N/Mo(100) at a coverage of 7.6 atoms/nm², recoil ejection of N from the surface, outward normal impulse on the nitrogen atom, bound to the surface via 4 molybdenum neighbors and recessed 0.03 Å from the highest atom, recoil energy 7.563 eV, one trajectory in a 0.79 nm² cell at 0 K / r²SCAN molecular dynamics / attractive force drawing N back to the surface after 5.42 fs: 3.68 eV/Å / attractive force drawing N back to the surface after 11.67 fs: 4.61 eV/Å / attractive force drawing N back to the surface after 18.35 fs: 3.36 eV/Å / attractive force drawing N back to the surface after 29.52 fs: 1.44 eV/Å / attractive force drawing N back to the surface after 44.87 fs: 0.63 eV/Å / attractive force drawing N back to the surface after 64.52 fs: 0.26 eV/Å